DFT results

r2SCAN+rVV10 with HSE06 band edges gives P63/mmc Ti(0001) on P4/nmm BaZrN2(001), fit 2 (remark: this method failed a lab check: a barrier's change between two metals on one substrate) an electron barrier of -0.0753 eV and a hole barrier of 2.06 eV.
r2SCAN+rVV10 gives Au(110) (Fm$\bar{3}$m) on KNdS$_2$(10$\bar{1}$4) (R$\bar{3}$m) (remark: this method failed a lab check: work of separation) a work of separation of 1.28 J/m².
r2SCAN+rVV10 predicts that BaSe$_3$(100) (P$\bar{4}$2$_1$m) on SiC(110) (F$\bar{4}$3m) has a work of separation of 1.27 J/m², a shortest distance across of 2.03 Å and an interface dipole of 0.307 eV.
r2SCAN+rVV10 predicts that Cu$_2$SnTe$_3$(010) (Imm2) on MgCu$_2$(110) (Fd$\bar{3}$m) has a work of separation of 1.58 J/m², a shortest distance across of 2.39 Å and a contact potential of 0.290 eV.
r2SCAN+rVV10 gives Na(110) (Im$\bar{3}$m) on Ta$_3$Al$_2$C(110) (P4$_1$32) a work of separation of 1.29 J/m², a shortest distance across of 2.76 Å and a contact potential of -1.33 eV.
r2SCAN+rVV10 predicts that Fm-3m NiO(100) on I-42m Cu2CdGeTe4(001) has a work of separation of 0.805 J/m², a shortest distance across of 1.99 Å and an interface dipole of -0.327 eV.
r2SCAN+rVV10 gives TiSi$_2$(111) (Fddd) on Y$_3$Ge$_4$(001) (Cmcm) a work of separation of 1.96 J/m², a shortest distance across of 2.45 Å and a contact potential of 1.61 eV.
r2SCAN gives the (101) surface of GdCuAs2 (P4/nmm) a surface energy of 1.04 J/m².
r2SCAN+rVV10 with HSE06 band edges gives Fd-3m PrMg2(111) on R3m InSe(0001) (remark: this method failed a lab check: a barrier's change between two metals on one substrate; 4f levels left out) an electron barrier of 0.544 eV and a hole barrier of 0.580 eV.
r2SCAN+rVV10 with HSE06 band edges predicts that a ZrTe(10$\bar{1}$1) (P$\bar{6}$m2)/Ta$_3$N$_5$(001) (Cmcm) Schottky contact (remark: this method failed a lab check: a barrier's change between two metals on one substrate) has an electron barrier of 0.0801 eV and a hole barrier of 2.16 eV.
r2SCAN+rVV10 with HSE06 band edges gives an Au(100) (Fm$\bar{3}$m)/Zn$_2$SnO$_4$(001) (Imma) [spinel (100)] Schottky contact, coincidence cell 2 (remark: this method failed a lab check: a barrier's change between two metals on one substrate) an electron barrier of 0.645 eV and a hole barrier of 2.17 eV.
r2SCAN+rVV10 with HSE06 band edges gives a RhSi(100) (P2$_1$3)/Ba$_2$ZrO$_4$(001) (I4/mmm) Schottky contact (remark: this method failed a lab check: a barrier's change between two metals on one substrate) an electron barrier of 1.92 eV and a hole barrier of 2.69 eV.